First-principles data

| crystal | symmetry | system | functional | work function [eV] |
|---|---|---|---|---|
| Ba-Pt compound BaPt | No. 194 | (10-12) surface | r2SCAN+rVV10 | 2.51 |
| Ti-Pd-Au compound Ti2Pd2Au | No. 63 | (010) surface | r2SCAN meta-GGA | 4.36 |
| niobium copper silicide Nb5Cu4Si4 | No. 87 | (301) surface | r2SCAN meta-GGA | 4.40 |
| Ca-In-Bi compound CaIn2Bi | No. 123 | (112) surface | r2SCAN+rVV10 | 3.69 |
| orthorhombic NiGe | Pnma | (011) surface, no spin | r2SCAN+rVV10 | 4.80 |
| sodium iridium oxide NaIrO3 | No. 63 | (011) surface | r2SCAN meta-GGA | 5.52 |
| Ti6ON5 | No. 12 | (131) surface | r2SCAN meta-GGA | 2.58 |
| titanium telluride Ti5Te4 | No. 87 | (110) surface | DFT (PBEsol) | 3.76 |